compound  symmetry  system  method  mean density of states in a window of roughly ±0.4 eV centred on E$_F$ [states/eV per atom]  spin polarisation in the vicinity of the Fermi level [%]  max. atomic spin moment m$_s$ [μ_B]
orthorhombic MnFe$_2$Pd$_2$Ni$_7$  No. 25  uniaxial [010] strain of +0.8%  TPSS  0.709  -47.01  3.628